Simulation summary

[ωB97X-D3(BJ)] entrance-channel complex of the gas-phase Mo(OH)3Cl2 + H2O → Mo(OH)4Cl + HCl protolysis, S = 1/2: Mo–Cl separation for the bond that undergoes scission in the reaction = 2.30 angstrom, molybdenum-chlorine bond order from Mayer analysis for the bond that the reaction breaks = 1.03, H–O separation for the bond that undergoes scission in the reaction = 0.97 angstrom, hydrogen-oxygen bond order from Mayer analysis for the bond that the reaction breaks = 0.96, r(Mo–O) for the bond made in the reaction = 2.36 angstrom, Mayer bond order for the molybdenum–oxygen bond established in the course of the reaction = 0.32
[r²SCAN ΔSCF] orthorhombic Hf0.5Zr0.5O2 capacitor with W(001) electrodes and 6.0 excess oxygen atoms per nm², added N atom (bonded to 4 W at 1.90 to 2.17 Å; in the electrode's outer plane that the polarization points towards) at interstitial N (in the electrode's outer plane that the polarization points towards) in a stack (remark: atoms' shifts narrowly missed their lab check; one small model of the interface; the stack has a lower, rebuilt form; atoms move off their sites; the oxide's binding energies are probably too high): N 1s XPS peak position in binding energy (E_F = 0, calibrated to one measured peak) = 397.50 eV
[DD-RSH-CAM] CdMg3Te4 (P-43m), Zr incorporated on the Cd sublattice, alloy with an ordered atomic arrangement: full width at half maximum of the emission band at 300 K for electron capture at charge +2 = 0.30 eV
[r²SCAN] Ru (P63/mmc), C-Cl pair (interstitial C and Cl off-centre on a vacant Ru site), 96-site supercell, 4.78 Å apart, sharing no host neighbours, C beside 6 Ru, Cl beside 3 Ru: off-center displacement of Cl = 0.54 angstrom
[r²SCAN] In-doped Σ13 (431)[-111] symmetric tilt grain boundary in fcc Cu, substitutional at the most compressed Cu site, one solute per 0.98 nm² (remark: this method missed its lab check): segregation energy from substitutional solution in bulk copper (negative when the solute is bound) = 0.02 eV
[HSE06-D3//r²SCAN+rVV10] SiMe3(NMe2) adsorbed on fluorinated anatase TiO2(001), with 4.7 terminal F per nm², undissociated, 0.78 molecules/nm² (remark: not checked against measurements; the real surface's reconstruction is left out): ΔE_ads (negative means binding) = -1.26 eV
[rev-vdW-DF2] hydroxylated hexagonal La2O3(0001), with 10.0 OH per nm², band of the umbrella of CH3 bonded to Si (3 modes per cell) at the reacting site after the step O-H* + SiMe3(NMe2) → O-SiMe3* + HNMe2, 1.2 nm² cell (remark: such values missed their lab check in r2SCAN+rVV10; one of several forms of this termination; the product may have lower forms): harmonic freq. (intensity-weighted avg.) = 1229 cm^-1
[r²SCAN+rVV10] (001) SnF4, ligand transfer F* + HCl → Cl* + HF, which hands Cl to a top Sn atom (originally bonded to 6 F), surface area of 1.65 nm² per cell (remark: not checked against measurements): E_ads before reaction (negative = bound) = -0.28 eV, reaction energy from the separated reactants to the separated products = -0.30 eV
[optB86b-vdW on r²SCAN geometries] B2Hf (P6/mmm), W incorporated on the Hf sublattice, rich limits from the elemental reference phases or the onset of spontaneous vacancy formation, neglecting secondary compound phases (remark: not checked against measurements; may not be converged with the cell's size): solution energy of W under Hf-rich conditions, relative to bulk W = 2.77 eV, solution energy of W under B-rich conditions, relative to bulk W = -0.35 eV
[r²SCAN+rVV10] Ge(110), with one H on each top Ge atom, etch step (*Ge)(*GeH)2GeH + H2(g) → (*GeH)2GeH2 + *GeH (H2 breaking the Ge-Ge back bond), 1.36 nm² cell: dipole change Δμ per cell along the outward surface normal (TS minus starting surface) = 0.25 e Å, change Δp in the outward component of the cell's electric dipole moment from the starting surface to the final state with products adsorbed = -0.04 e Å
[r²SCAN] zinc-blende SZn, Re incorporated on the Zn sublattice (remark: the spin is unsure): number of unpaired electrons per defect of charge +3 = 2, number of unpaired electrons per defect of charge +2 = 1, number of unpaired electrons per defect of charge +1 = 0.0, number of unpaired electrons per defect of charge 0 = 1, μ_Re in the PAW sphere at defect charge state q = +3 = 1.31 μ_B, μ_Re in the PAW sphere at defect charge state q = +2 = 0.71 μ_B
[r²SCAN] OZn, Al–Li defect pair (Al_Zn–Li_Zn), charge 0, Cs symmetry, local vibrational mode: the 6th highest of 10, in a phonon gap: mode kinetic energy fraction on O at 1.96 Å from the defect Li atom (higher value of 2 such neighbors) = 0.04, fractional contribution to the mode's kinetic energy from the smaller contributor of 2 oxygen atoms 1.96 Å from the defect's lithium = 0.04, fractional contribution to the mode's kinetic energy from the smaller contributor of 2 oxygen atoms 1.80 Å from the defect's aluminum = 0.03, tilt of the defect Li atom's oscillation direction away from the c-axis = 36 deg
[r²SCAN+rVV10] a-Si:H with 10 at.% H (H12Si108 model), reaction Si-H + CH3OH → Si-OCH3 + H2 of one molecule with one Si-H bond, d(Si–H) = 1.5 Å, site selected for a low-lying TS, Si attacked (Si–H 1.50 Å, Si–Si 2.32, 2.36, 2.37 Å), H leaving (bonded to 1 Si) (remark: a learned potential made the glass; other bonds change too; some cells of the glass have a lower form): ZPE(pre-reaction complex) − ZPE(free molecule) − ZPE(empty glass) = 0.07 eV
[r²SCAN] a-In-Zn-O (cation ratio In:Zn = 1:3), Zn atom (neighbours O at 1.81, 1.90 and 1.92 Å; nearest metal Zn at 2.76 Å; 2.36 Å from the defect) at an O vacancy (charge +2; the missing O was bonded to 1 In and 3 Zn; nearest metals Zn at 2.4 Å, In at 2.4 Å, Zn at 2.5 Å, Zn at 2.7 Å and Zn at 2.9 Å) (remark: not checked against measurements; a learned potential made the glass; without the cell's charged background, about 0.2 eV higher per unit of positive charge; with the core hole its sign may differ): initial-state Zn 1s core-level shift (CLS) from the mean Zn binding energy in the defect-free film = 1.07 eV, initial-state ΔBE(Zn 1s) vs. the same atom without the defect = 1.35 eV
[HSE06 on r²SCAN geometries] amorphous In-Ga-Zn oxide (In:Ga:Zn = 3:2:1), O atom (bonded to 2 In and 1 Ga; 3.36 Å from the defect) at an O vacancy holding one H (charge +1; as H on metal; the missing O was bonded to 3 In; nearest metals In at 2.0 Å, In at 2.5 Å, In at 3.2 Å, In at 3.3 Å and Ga at 3.5 Å) (remark: such values missed their lab check; a learned potential made the glass): NQCC C_Q for ¹⁷O = 6.10 MHz
[BEEF-vdW on rescaled rev-vdW-DF2 geometries] Rh in place of one Nb atom 4.1 Å below the Si-terminated NbSi2(10-12) surface (remark: the same calculation in rev-vdW-DF2 missed its lab check on pure metals): reaction energy ΔE for host + Rh(s) → Rh-substituted host + Nb(s) = 0.86 eV